DFT results

According to MS-B86bl, MoFe2Pt3 (P4/mmm) has a mean density of states in a window of roughly ±0.2 eV centred on EF of 0.570 states/eV per atom, a spin polarisation near the Fermi level of -20.67 % and a maximum local spin moment of 3.099 Bohr magnetons.
At the DFT (PBEsol) level, the (100) surface of alpha-VIr (Cmmm) (8.6 Å film) shows a mean density of states in a window of roughly ±0.2 eV centred on EF of 1.242 states/eV per atom.
According to DFT (PBEsol), the (110) facet of half-Heusler RuSbZr (15.5 Å thin film) has a mean density of states in a window of roughly ±0.2 eV centred on EF of 1.122 states/eV per atom.
According to DFT (PBEsol), the (001) facet of Ag3Au2 (No. 12) (4.5 Å thin film) has a mean density of states in a window of roughly ±0.2 eV centred on EF of 0.234 states/eV per atom.
At the DFT (PBEsol) level, LaPRh (No. 194) shows a mean density of states in a window of roughly ±0.2 eV centred on EF of 0.887 states/eV per atom.
At the vdW-DF-C09 level, the (11-20) facet of iridium (No. 166) (10.8 Å thin film) shows a mean density of states in a window of roughly ±0.2 eV centred on EF of 1.201 states/eV per atom.
According to HSE06 hybrid DFT, the (001) facet of Ga5La6Zn (No. 71) (7.9 Å thin film) has a mean density of states in a window of roughly ±0.2 eV centred on EF of 0.853 states/eV per atom.
At the HSE06 hybrid DFT level, Au2BaGaSi (No. 129) shows a mean density of states in a window of roughly ±0.2 eV centred on EF of 0.357 states/eV per atom.